Calculated properties

| Crystal | Space group | Theory | Calculated minimum vertical band gap [eV] |
|---|---|---|---|
| CdGaSbSe | R3m | M06-SX | 0.936 |